crystal, space group, functional, theoretical density [g/cm3], ΔE vs. competing phases [meV atom⁻¹], E_coh [eV atom⁻¹], total DOS at the Fermi energy [per eV per atom]
copper mercury ruthenium selenide Cu2HgRuSe4, "I-42m, No. 121", r2SCAN+rVV10, 6.94, 196, 3.44, 0.11